DFT results

According to GGA-PBEsol, TaAs [I4₁md, tetragonal] (+1.6% biaxial strain in the (001) plane) has a lowest zone-centre optic mode frequency (negative when imaginary) of 122.2 cm⁻¹.

At the PET-OMat-S (machine-learned potential) level, orthorhombic NiSi [Pnma, orthorhombic] (+0.8% biaxial strain in the (001) plane) (remark: doubtful: it relaxed to a cell whose proportions differ from the given one's by over 8%) shows a strain energy per atom of 1.178 meV per atom and a direction-averaged in-plane stress σip (positive for tension) of 1.932 GPa.

According to r²SCAN, Mg₂TiSiO₆ [R3̄, rhombohedral] (R-3 order with 100% unlike pairs) (remark: doubtful) has an average electron effective mass of 2.29 m_e.

At the GGA-PBE level, Ca₃Pb [Pm3̄m, cubic] (+1.6% uniaxial strain along [001]) (remark: doubtful) shows a density of electronic states g(E) within roughly 0.2 eV on either side of the Fermi level of 0.307 states/eV per atom.

At the GGA-PBE level, CrVO₂S₂ [Cmmm, orthorhombic] shows a cell parameter a of 6.361 Å, a lattice parameter b of 8.341 Å, a lattice parameter c of 2.985 Å, a crystal density of 4.175 g/cm³ and a ⟨dNN⟩ of 2.060 Å.

According to r²SCAN, Sc₂InGaSe₆ [R3, rhombohedral] (+2% biaxial strain in the (0001) plane) has a lattice strain Δd/d0 of the (0001) planes of -1.851 %.

According to MACE-MPA-0 (machine-learned potential), FePtNi₆ [P4/mmm, tetragonal] (+1% uniaxial strain along [110]) has a volume per atom of 12 Å³/atom.

At the PBE+D3(BJ) level, WMoS4 [R3m] (+0.75% uniaxial strain along [1-100]) shows a cell parameter a of 3.171 Å, a lattice parameter c of 36.01 Å, a crystal density of 6.511 g/cm³, a ⟨dNN⟩ of 2.403 Å, a shortest W–neighbor distance in the first coordination shell of 2.406 Å and a distance from tungsten to the furthest atom in its first coordination sphere of 2.413 Å.

According to WC, CSi5 [Imm2] (remark: doubtful: it includes the strain energy of another functional's geometry) has a heat of formation of 0.1 eV/atom.

According to HSE, Ba2HfPbO6 [P4/mmm] has a calculated minimum direct band gap of 2.033 eV.

According to GGA-PBEsol, HfSnO₄ [I4₁/a, tetragonal] (at 4 GPa) has a harmonic mean of the directional hole effective masses of 1.940 m_e.

According to SevenNet-l3i5 (machine-learned potential), PbHfO₃ [P4mm, tetragonal] has an energy relative to the Pm3̄m phase of -22.15 meV per atom.

According to Tersoff (force field), SiC [I-4m2] (-1% biaxial strain in the (001) plane) has a strain energy per atom of 1.961 meV per atom and a direction-averaged in-plane stress σip (positive for tension) of -2.957 GPa.

At the optB88-vdW level, CaLa₂Sc [P3̄m1, trigonal] shows a volume per atom of 35 Å³/atom.

According to r²SCAN, RuCo3Si8 [R-3m] has a cell parameter a of 3.755 Å, a lattice parameter c of 38.53 Å, a crystal density of 5.321 g/cm³, a ⟨dNN⟩ of 2.290 Å, a shortest Si–neighbor distance in the first coordination shell of 2.234 Å and a distance from silicon to the furthest atom in its first coordination sphere of 2.690 Å.

At the GGA-PBE level, cubic LaNiO₃ (at 2 GPa) shows a density of electronic states g(E) within roughly 0.2 eV on either side of the Fermi level of 0.261 states/eV per atom.